DFT results

According to HISS, V_O near the interface of amorphous HfO2 deposited on monolayer WS2 (d = 1.1 Å from interface 1 into a-HfO2, local coordination 2 × Hf) (remark: one site in one model; shallow levels aren't counted; the defect moves or rebonds away from this site; a lower structure may be missing) has a thermodynamically stable charge state over the entire 1L-WS2 band gap of 2 e. According to HSE, a Sn dopant on a Mo site in rhombohedral MoS2 has a maximum stable charge state, q_max of 0.00 e and a lowest stable charge state of -2 e. At the r²SCAN level, an O atom (bonded to 2 In and 1 Ga; 3.50 Å from the defect) at an O vacancy (charge +2; the missing O was bonded to 3 In; nearest metals In at 2.3 Å, In at 2.6 Å, In at 2.7 Å, Ga at 2.8 Å and Ga at 3.1 Å) in amorphous InGaZnO4 cooled from the melt at 3 K/ps (remark: not checked against measurements; a learned potential made the glass; without the cell's charged background, about 0.2 eV higher per unit of positive charge; with the core hole its sign may differ) shows an O 1s BE shift (initial state only) vs. mean O BE of the defect-free film of 0.19 eV and an initial-state contribution to the O 1s binding energy shift, referenced to the same atom with no defect present of 0.39 eV. At the HSE level, a substitutional Sn atom paired with a substitutional Zn atom in diamond cubic Si (charge -1, spin 1/2, about C3v symmetry, nucleus: Zn with 3 Si at 2.33 to 2.34 Å and 1 Sn at 2.66 Å, part of the defect, 2.66 Å from the atom with the most spin) shows a zinc-67 nuclear quadrupole coupling constant (NQCC) of 43.5 MHz, an electric field gradient asymmetry parameter of 0.00, a site spin magnetisation (Voronoi-cell integration) of 0.153 electrons, a s-projected spin magnetization within the atom's PAW sphere of 0.003 electrons, a p-orbital spin population in the atom's PAW sphere of 0.057 electrons and an atomic d spin population ρd (PAW sphere) of 0.009 electrons. At the r2SCAN on r2SCAN+rVV10 geometries level, a C atom (in C8H11O2Si; bonded to 2 C and Si) of the adsorbed product of the step N-H* + SiPh(OMe)3 → N-SiPh(OMe)2* + MeOH on Si3N4(0001) (β phase, NH2: 6.0 nm⁻², NH: 6.0 nm⁻²) (surface concentration Γ = 0.67 nm⁻²) (remark: the product may have lower forms) shows a ground-state partial charge on C from Bader analysis of -0.64 e, a Bader charge on C in the core-hole state, including the charge of the hole of -1.48 e and a Bader electron gain ΔN of the adsorbate in response to core ionization (overestimates the transferred charge) of 0.10. At the transition-state theory on rev-vdW-DF2//r2SCAN+rVV10 (no better than guessing on published processes) level, the initial uptake of bis(2,4-dimethylpentadienyl)ruthenium after the inhibitor (dimethylamino)trimethylsilane (100 Pa; a layer with a one-molecule gap in each cell wherever it stays) on bare ruthenium(0001) versus amorphous SiO2, OH coverage 4.1 nm⁻² (precursor partial pressure 10 Pa) (remark: this method missed its lab check on sticking probabilities; first steps on ideal surfaces, not a film's selectivity; one patch of a glass that a learned potential made; the slab has a lower form; this approach missed its lab check on selectivity; uptake on Ru(0001) may be too high; uptake on SiO2 may be too high) shows a log10(R_Ru(0001)/R_SiO2) for uptake at 150 °C of 15.0 and a log10(R_Ru(0001)/R_SiO2) for uptake at 250 °C of 13.1. According to RPBE//rev-vdW-DF2, atomic O adsorbed on Ni/Si-terminated NiSi(010) (axes b < a < c) (remark: the same calculation in rev-vdW-DF2 missed its lab check) has a formation energy (reference species: H2O(g), H2(g)) of -0.88 eV. According to r²SCAN, (In, Y)-codoped w-AlN with In on 4.17% and Y on 4.17% of cation sites (single-domain, fully relaxed Al44In2Y2N48 supercell, one special quasi-random structure) (remark: not checked against measurements) has a stress-form piezoelectric constant (e33) of 1.51 C/m2, a stress-form piezoelectric constant (e31) of -0.60 C/m2, a stress-form piezoelectric constant (e15) of -0.33 C/m2 and an effective thin-film piezoelectric coefficient e31,f of -1.07 C/m2. At the rev-vdW-DF2//r2SCAN+rVV10 level, (cyclopentadienyl)tris(dimethylamido)hafnium adsorbed on a full inhibitor layer of butylamine (bound by BuNH2 → C4H10N* + ½ H2; 2.5 per nm²), less one molecule per cell, on clean (0001) surface of ruthenium (A = 1.57 nm² per cell) (remark: not checked against measurements) shows an energy of molecular adsorption, with negative values meaning bound of -1.70 eV. At the harmonic transition-state theory on optB88-vdW//rev-vdW-DF2 level, *SiH4 → *SiH3 + *H on Mo(110) predosed with chlorine to 5.3 atoms nm⁻² (in-plane cell area 1.12 nm²) (remark: the same calculation in rev-vdW-DF2 missed its lab check on clean surfaces' barriers; the layer rearranges into a higher form than its reference, and a lower one may exist; it may split as it lands) shows a log10 kf(200 °C) in s⁻¹ of 12.8, a log10 kf(300 °C) in s⁻¹ of 12.9 and a log10 kf(400 °C) in s⁻¹ of 13.0. At the ωB97X-D3(BJ) level, gaseous IrO(OH)2⁺ (singlet, cation of: dihydroxooxoiridium) shows a vibrational zero-point energy of 0.837 eV, a lowest normal-mode frequency (harmonic) of 114 cm^-1 and a largest harmonic wavenumber of 3720 cm^-1. At the transition-state theory on optB88-vdW//r2SCAN+rVV10 level, the reaction Ru(tmm)(CO)3 → Ru(tmm)(CO)2* + CO (Ru(tmm)(CO)3 = tricarbonyl(trimethylenemethane)ruthenium) on 4H-SiC(0001), with one OH on each top Si atom (0.98 nm² cell, gas at 10 Pa) (remark: r2SCAN+rVV10 missed its lab check on sticking probabilities; a higher saddle may lie on the way; on the hexagonally stacked one of this polytype's two terraces) shows a lg(r_net / s⁻¹) per site, competing pathways excluded, T = 150 °C of -14.5, a lg(r_net / s⁻¹) per site, competing pathways excluded, T = 250 °C of -11.7, a lg(r_net / s⁻¹) per site, competing pathways excluded, T = 350 °C of -9.7 and a lg(r_net / s⁻¹) per site, competing pathways excluded, T = 450 °C of -8.3. According to PBE0-D3(BJ) on r2SCAN+rVV10 geometries, one CO2 molecule in OSG (SiCOH) with one methyl group per Si atom (modeled as Si22C22O33H66) (most stable site in a single supercell, center 2.34 Å from the nearest unperturbed host atom, shortest guest–host distance d(O–H) = 2.45 Å) (remark: not checked against measurements; the glass is a bond-switching model) has an energy of solution from the gas phase (negative if energetically favourable) of -0.31 eV. At the HSE level, a N dopant on an As site paired with a vacant As site in cubic GaAs (charge 0, spin 1/2, about C1 symmetry, nucleus: As with 4 Ga at 2.43 to 2.56 Å, 2.56 Å from the atom with the most spin) (remark: this charge is never the stable one; the isotropic part lacks core polarization; in a test radical the isotropic part was over 25% off the all-electron value) shows a ⁷⁵As isotropic hfcc of 167 MHz and an axial hyperfine interaction parameter b for ⁷⁵As (where A∥ = a + 2b) of 21.3 MHz. According to PBEsol ΔSCF on r2SCAN+rVV10 geometries, a C atom (in C12H15HfO; bonded to 3 H and C; one of 2 alike) of the adsorbed product of the step O-Hf(MeCp)2(OMe)* + H2O → O-Hf(MeCp)2(OH)* + MeOH (earlier: Hf(MeCp)2Me(OMe) binds at O-H and loses Me as CH4) on α-cristobalite SiO2(101) slab with single (Q3) silanols at a coverage of 4.9 nm⁻² (surface concentration Γ = 0.61 nm⁻²) (remark: its lab check passed, but had no case like this; the product may have lower forms) has a C 1s BE (vs. E_vac of the adsorbate-free surface, one-point calibration to experiment) of 290.64 eV. According to ωB97M-V//ωB97X-D3(BJ), the gas-phase dissociation AgCl(CNMe)⁻ → AgCl + CNMe⁻ (as loosely held pieces) (CNMe: methyl isocyanide) (remark: not checked against measurements) has a ΔE of dissociation at 0 K of 2.34 eV. At the r2SCAN+rVV10 level, Ti-doped tetragonal HfO2 (P42/nmc) with 6.25% of the cation sites substituted (lattice-matched to the polar phase's (111) plane under +1% biaxial strain, own minimum-energy orientation, cation disorder from a single Hf30Ti2O64 SQS) (remark: the tetragonal cell is distorted, and is tetragonal only on average) shows a density of 10.184 g/cc and an effective infrared-active mode frequency of 179 cm^-1. According to transition-state theory on ωB97M-V//r2SCAN+rVV10, tetrakis(dimethylamido)hafnium adsorbed on a full inhibitor layer of chlorotrimethylsilane (bound by SiMe3Cl + H* → SiC3H9* + HCl; 2.5 per nm²) on amorphous HfO2 with 6.7 OH per nm² (1.19 nm² cell) (remark: not checked against measurements; one patch of a glass that a learned potential made; with estimated vibrations) has an Arrhenius Ea for molecular desorption at 250 °C of 0.95 eV, a log10 of the molecular desorption rate constant in s⁻¹ at 150 °C of 7.7, a log10 of the molecular desorption rate constant in s⁻¹ at 250 °C of 9.9 and a log10 of the molecular desorption rate constant in s⁻¹ at 350 °C of 11.4. At the r²SCAN level, interstitial O in amorphous Ga-Zn oxide (Ga:Zn = 1:5) (charge 0, as a peroxide ion, with O bonded to Zn at 1.93 Å, Zn at 2.08 Å, and O bonded to Zn at 1.94 Å, Zn at 1.98 Å) (remark: a learned potential made the glass) shows an interatomic distance in the O–O bond of 1.512 Å, a highest harmonic vibrational frequency of the defect atoms (host fixed) of 836 cm^-1 and a mean QTAIM charge of those O atoms of -0.71 e. According to PBEsol on HSE06 geometries, a N dopant on an O site paired with a vacant O site in monoclinic ZrO2 (charge 0, spin 1/2, on the O site with 4 Zr at a mean 2.21 Å and the O site with 3 Zr at a mean 2.09 Å, about C1 symmetry, nucleus: Zr with 6 O at 2.08 to 2.28 Å and 1 N at 2.21 Å, 6.23 Å from the atom with the most spin) (remark: hardly checked against measurements for such a metal; much of the isotropic part may be the PAW potential's error; the isotropic part is numerically unsure by about 3 MHz; the orbital term is left out, and may be large; the isotropic part lacks core polarization) has an isotropic hyperfine parameter a for zirconium-91 of -10.6 MHz. At the harmonic transition-state theory on optB88-vdW//rev-vdW-DF2 level, the reaction SiI3OH* → SiI2OH* + I* on Si-terminated tetragonal MoSi2(112) (remark: the same calculation in rev-vdW-DF2 missed its lab check on barriers) shows a log10 kf(200 °C) in s⁻¹ of 10.2, a log10 kf(300 °C) in s⁻¹ of 10.7, a log10 kf(400 °C) in s⁻¹ of 11.1, a log10 of the site-normalized backward rate constant in s⁻¹ at unit coverages, 300 °C of -2.5 and a reactive sticking coefficient at 300 °C (log10) of -0.2. According to CCSD(T)//ωB97M-V, the gas-phase reaction ZnI2 + H2O → ZnI(OH) + HI (remark: not checked against measurements; the saddle lies below the separated products; the barrier from the reactants' complex may be much higher) has an enthalpy of activation, ΔH‡, at T = 298 K for a single step, with separated reactants as the zero of enthalpy of 84.0 kJ/mol. At the r2SCAN ΔSCF on r2SCAN+rVV10 geometries level, a surface O atom (bonded to 2 Ir, and to Si of the adsorbate; 0.5 Å above the adsorbate-free surface's top heavy atom) beside intact adsorbed SiH2 on Ir(111) with one fcc-bound O atom per four top-layer Ir atoms (2×2 periodicity) (surface concentration Γ = 0.98 nm⁻²) (remark: its lab check passed, but had no case like this; at best metastable, as a reacted form is lower; a bond of the surface opens) shows an O 1s core-level binding energy (CLBE, Fermi-level reference, aligned to one measured peak) of 529.71 eV. At the transition-state theory on rev-vdW-DF2//r2SCAN+rVV10 level, the reaction O-H* + MoCl5 → O-MoCl4* + HCl at a full inhibitor layer of 1,2,4-triazole (bound by triazole + OH* → C2H2N3* + H2O; 2.7 per nm²), less one molecule per cell, on amorphous Al2O3 with 7.2 OH per 100 Å² of surface (10 Pa gas pressure, 1.11 nm² cell) (remark: not checked against measurements; one patch of a glass that a learned potential made; the slab has a lower form; with estimated vibrations) shows an activation energy of the reaction from the adsorbed state, from the local Arrhenius slope at 400 °C of 0.55 eV, a base-10 logarithm of the unimolecular rate constant from the adsorbed state in s⁻¹ at 400 °C of 9.1, a log10 of the reverse rate constant in s⁻¹ at 400 °C of 8.0 and a log10 of the reaction probability per surface collision at 400 °C of 0.0. According to r2SCAN+rVV10, polar orthorhombic (Pca2_1) HfO2, Y on 6.25% of cation sites, Ce on 3.12% of cation sites, compensating O vacancies on 1.56% of O sites (σ = 0, one Hf29Y2CeO63 SQS supercell, coherent polarization reversal with polar/spacer layer exchange) (remark: this method missed its lab check; another path to the same state is lower; real films switch at far lower fields) has a forward-switching intrinsic Ec, from the steepest gradient of the energy–polarization path of 16.8 MV/cm and a homogeneous-switching coercive field from the path's steepest slope, backward of 13.2 MV/cm. At the ωB97M-V//ωB97X-D3(BJ) level, the gas-phase dissociative electron attachment e⁻ + Mg(thd)2 → Mg(thd) + thd⁻ (thd: 2,2,6,6-tetramethyl-3,5-heptanedionato) (remark: not checked against measurements) shows a 0 K thermochemical threshold energy of 2.79 eV. According to B3LYP-D4/C-PCM with no outer waters, [Cu(C3H10N2)(H2O)3]²⁺(aq) (square pyramidal, doublet, ligand bound by 2 amine N; ligand, in any protonation state: 1,3-diaminopropane) (remark: a structure keeps a stray imaginary mode) has a largest harmonic wavenumber of 3838 cm^-1. According to B2GP-PLYP-D3(BJ)//ωB97X-D3(BJ), gaseous GeCl(NH2) (name: amidochlorogermanium) (remark: not checked against measurements) has a first vertical ionization energy of 9.92 eV, an adiabatic ionisation potential (AIP) of 9.47 eV, an EA_vert of 0.03 eV, an adiabatic electron affinity (EA_a) of 0.49 eV and a negative-ion vertical detachment energy of 1.29 eV. According to ωB97M-V/SMD//B3LYP-D4, the reaction in water in which HO2⁻ oxidizes the Ge-H bond of Ge(SiH3)3-H (a molecular model of SiGe) (oxidation by a one-step mechanism, 1 mol dm⁻³ etchant, 3 explicit water molecules added) (remark: this method missed its lab check; probably too high, as this functional overestimates saddles with a long O-O bond) has an electronic energy of the transition state relative to the separated reactants (Ge-O forms, H-O forms, Ge-H breaks and O-O breaks) of 84.2 kJ/mol. At the r2SCAN+rVV10 level, an unsupported (100) nanosheet comprising 2 cationic layers of orthorhombic Pca21-Hf0.5Zr0.5O2 (c-axis bulk polarization, alternating hafnium and zirconium planes, uncovered surfaces, face polarity assigned as cut) (remark: not checked against measurements; the film left that phase as it relaxed, and what it became depends on the search) shows a separation of cation layers 1 and 2 (layer 1 at the face with positive polarization charge) of 2.684 Å. According to ωB97M-V//ωB97X-D3(BJ), the gas-phase dissociation ZnCl2(py) → ZnCl2 + pyridine (py: pyridine) (remark: not checked against measurements) has a ΔE_diss(0 K) of 1.09 eV. At the rev-vdW-DF2 level, solid Y(C5HMe4)3 (C5HMe4 has SMILES Cc1c(C)c(C)[cH-]c1C) (molecular crystal in the R-3 structure, primitive cell of 2 formula units) (remark: this method missed its lab check on differences between like compounds; melting and decomposition are ignored; this method overstates metal-organics' vapor pressures, on average over tenfold; this functional's sublimation energies depend on the pseudopotentials) shows a log10 VP (Pa, 25 °C) of -8.7, a log10 VP (Pa, 200 °C) of 0.9, a log10 VP (Pa, 250 °C) of 2.4, a log10 VP (Pa, 300 °C) of 3.6 and a sublimation temperature T_sub at a vapour pressure of 1 mmHg of 514 K.